Hf3Co2Zn3 (Cmcm, orthorhombic) by r2SCAN -> magnetic moment per atom 0.00 Bohr magnetons per atom
Sr16FeV7O32 (P4/mmm, tetragonal) by r²SCAN+U -> magnetic moment per atom 0.00 Bohr magnetons per atom
Zr7IrO16 (P1, triclinic) by r2SCAN (remark: the magnetic order is undecided) -> magnetic moment per atom 0.04 Bohr magnetons per atom
Rb3AlO3 (C2/m, monoclinic) by r2SCAN -> magnetic moment per atom 0.00 Bohr magnetons per atom
BaVO3 (P1, triclinic) by r²SCAN+U -> magnetic moment per atom 0.00 Bohr magnetons per atom
Y2Ge2O7 (P21/m) by r²SCAN+rVV10 -> magnetic moment per atom 0.00 Bohr magnetons per atom
NASICON-type BaTi4(PO4)6 by HSE06 -> magnetic moment per atom 0.00 Bohr magnetons per atom
CsHg(NO3)Br2 (P63/mmc) by r²SCAN+rVV10 -> magnetic moment per atom 0.00 Bohr magnetons per atom
GdRu2B2 (Fddd) by r2SCAN (remark: the magnetic order is undecided) -> magnetic moment per atom 1.40 Bohr magnetons per atom
SrPd6Sb4 (P-6m2, hexagonal) by r2SCAN -> magnetic moment per atom 0.00 Bohr magnetons per atom
YNiIn2 (Cmcm) by r2SCAN -> magnetic moment per atom 0.00 Bohr magnetons per atom
Ca2GaSn (Amm2) by r2SCAN -> magnetic moment per atom 0.00 Bohr magnetons per atom
Sr3AlGe2 (C2/m) by r2SCAN -> magnetic moment per atom 0.00 Bohr magnetons per atom
LuAl31Sb16P16 (C2, monoclinic) by HSEsol -> magnetic moment per atom 0.00 Bohr magnetons per atom
Al5As3S3 (Cm, monoclinic) by r²SCAN+rVV10 -> magnetic moment per atom 0.00 Bohr magnetons per atom
La3Ni2Ga3 (Cmcm, orthorhombic) by r2SCAN -> magnetic moment per atom 0.00 Bohr magnetons per atom